formula, symmetry, case, functional, result
wurtzite gallium(III) nitride, -, "Si–Fe complex (Si_Ga–Fe_Ga), +1 charge state, S = 5/2, symmetry close to C1", DD-PBE0 on HSE06 geometries, total iron spin population 4.07 electrons; total gallium spin population 0.11 electrons; total nitrogen spin population 0.81 electrons; total silicon spin population 0.01 electrons
diamond-cubic germanium, Fd3̄m, "Fe at an interstitial site (Feᵢ), expt. lattice, charge state +1, total spin 3/2, point group ≈ C3v", DD-PBE0 on HSE06 geometries, total iron spin population 2.67 electrons; total germanium spin population 0.33 electrons